Computed values

Q: What does r2SCAN give for W5Os9Ga2B4 (space group Cmmm, no. 65)?
A: The shear modulus of elasticity is 184 GPa and the E is 467 GPa.

Q: What does r2SCAN+U+rVV10 give for CuFeBr4 (space group P-42c)?
A: The E_f is -0.56 eV per atom.